Simulation summary

Formula & Functional & Electron effective mass m$_{e}$* along the c direction [m_e] & Conduction-band effective mass along b [m_e] \\
\hline
WLi$_{2}$O$_{4}$(IV) & r2SCAN & 4.3 & 4.8 \\